Simulation summary

tetragonal Pb2TiHfO6 [#123], at 8 GPa by PBE (remark: doubtful) => CBM effective mass 0.72 mₑ
MgCd4ZnTe6 [Cm] by LDA => CBM effective mass 0.07 mₑ